the reaction O3* → O2* + O* on Rh(111) precovered with 9.9 O per nm², 1.01 nm² cell by rev-vdW-DF2 (remark: the saddle has no imaginary mode on a rigid slab; the layer rearranges into a higher form than its reference, and a lower one may exist; the search may have missed a lower arrangement of the layer) => O···O distance in the TS, breaking bond 1.93 Å, net adsorbate charge at the transition state from Bader analysis -0.69 e, zero-point energy contribution to the forward activation barrier 0.00 eV
formation of 2 O* from O2* on Ir(111) carrying 1.2 EtCp groups/nm², 1.61 nm² cell by rev-vdW-DF2 => O···O distance in the TS, breaking bond 1.70 Å, absolute value of the transition-state imaginary frequency, frozen slab 380 cm^-1, net adsorbate charge at the transition state from Bader analysis -0.92 e, zero-point energy contribution to the forward activation barrier -0.03 eV